Calculated properties

r2SCAN meta-GGA gives the (100) surface of HfCoP (space group Pnma) (ending in P over Co) an isotropic surface stress f (tensile positive) of 1.4 N/m.

r2SCAN meta-GGA predicts that an alpha-RhBi2(010) slab (terminated by Bi over Rh) has an isotropic surface stress f (tensile positive) of 0.1 N/m.

r2SCAN+rVV10 predicts that a Sc5Te4(310) slab (space group I4/m, no. 87) (terminated by Te over Sc, Te and Sc) has an isotropic surface stress f (tensile positive) of 0.2 N/m.

r2SCAN meta-GGA gives a LaMg4Rh(100) slab (space group Pmma, no. 51) (terminated by a half-occupied layer of Mg over Mg and LaMgRh) an isotropic surface stress f (tensile positive) of 0.5 N/m.

r2SCAN+rVV10 predicts that a ZrSeS2(101) slab (space group P21/m, no. 11) (terminated by S over ZrS, Se and S) has an isotropic surface stress f (tensile positive) of 0.3 N/m.

r2SCAN+rVV10 gives a SrSb2(10-2) slab (space group P21/m, no. 11) (terminated by Sb over SrSb) an isotropic surface stress f (tensile positive) of 1.2 N/m.

r2SCAN meta-GGA gives a Zr3Fe2Si3(021) slab (space group Cmcm, no. 63) (terminated by Zr over Si) an isotropic surface stress f (tensile positive) of 0.0 N/m.

r2SCAN meta-GGA predicts that a TmPdGa2(010) slab (space group Cmcm, no. 63) (terminated by Pd over 2 Ga) has an isotropic surface stress f (tensile positive) of 1.0 N/m.

r2SCAN meta-GGA gives a Pt4Zn3Al(001) slab (space group I4/mmm, no. 139) (terminated by a half-occupied layer of Zn over 2 Pt) an isotropic surface stress f (tensile positive) of 0.5 N/m.

r2SCAN meta-GGA gives the (001) surface of CaWO4 (calcium tungstate) (space group I41/a, no. 88) (terminated by 2 O over CaW) an isotropic surface stress f (tensile positive) of 1.1 N/m.

r2SCAN+rVV10 gives a C8H7CoN3O2S2(011) slab (space group P-1, no. 2) (terminated by S over C) an isotropic surface stress f (tensile positive) of 0.2 N/m.

r2SCAN meta-GGA predicts that a CuMnTeO6(110) slab (space group P42nm, no. 102) (terminated by 3 O over Cu2Mn2Te2O6) has an isotropic surface stress f (tensile positive) of 2.0 N/m.

r2SCAN meta-GGA gives an AgCu2SbS4(001) slab (space group I-42m, no. 121) (terminated by a half-occupied layer of Cu over 2 S) an isotropic surface stress f (tensile positive) of -0.1 N/m.

r2SCAN+rVV10 gives the (10-1) surface of InAsS (space group P21/m) (ending in S over As) an isotropic surface stress f (tensile positive) of 1.3 N/m.

r2SCAN meta-GGA gives a Rb2Ag(SCN)3(110) slab (space group P21/c, no. 14) (terminated by a half-occupied layer of Ag over Ag) an isotropic surface stress f (tensile positive) of 0.1 N/m.

r2SCAN meta-GGA predicts that an orthorhombic lanthanum dititanate(110) slab (space group Cmc21, no. 36) (terminated by O over Ti and O) has an isotropic surface stress f (tensile positive) of 1.4 N/m.